First-principles data

r2SCAN+U gives K3Cu2F7 (No. 139) a principal EFG component Vzz at the Cu site of 30.1 ×10²¹ V/m², an electric field gradient asymmetry η at the copper nucleus of 0.00, an absolute value of the nuclear quadrupole coupling constant of copper of 160 MHz and a highest NQR transition frequency for Cu of 80.0 MHz.